## MgCd3Te4 in Amm2, orthorhombic, bismuth-for-cadmium substitution (site 1 of 2), 8.33% Bi substitution
DFT-r2SCAN results
total magnetization of the cell: 1 μB
largest atomic spin magnetic moment: 0.360 μB

## InMn2GaO6 in R3, rhombohedral, germanium-for-gallium substitution, 1-in-4 replacement
DFT-PBEsol results
total magnetization of the cell: 33 μB
largest atomic spin magnetic moment: 3.918 μB

## strontium stannate in Imma, orthorhombic, vanadium-for-tin substitution, 1-in-6 replacement
WC results
total magnetization of the cell: 0.995 μB
largest atomic spin magnetic moment: 0.936 μB

## 2H-silver aluminate, palladium-for-aluminum substitution, 1-in-8 replacement
DD-RSH-CAM results
total magnetization of the cell: 1 μB
largest atomic spin magnetic moment: 0.571 μB

## Mg2Zr3O8 in C2/m, monoclinic, antimony-for-zirconium substitution (site 2 of 2), 1-in-6 replacement
SCAN results
remark: doubtful
total magnetization of the cell: 0.500 μB
largest atomic spin magnetic moment: 0.139 μB

## cadmium silicon phosphide chalcopyrite, tantalum-for-cadmium substitution, 1-in-10 replacement
DFT-PBEsol results
total magnetization of the cell: 1 μB
largest atomic spin magnetic moment: 0.388 μB

## MnCo4Ga3 in R-3m, rhombohedral, ruthenium-for-cobalt substitution (8-fold site), 1-in-16 replacement
DFT-r2SCAN results
remark: doubtful
total magnetization of the cell: 21.64 μB
largest atomic spin magnetic moment: 3.440 μB

## strontium orthostannate in Cmce, orthorhombic, phosphorus-for-oxygen substitution (4-fold site), 1-in-16 replacement
DFT-PBEsol results
remark: doubtful
total magnetization of the cell: 0.333 μB
largest atomic spin magnetic moment: 0.133 μB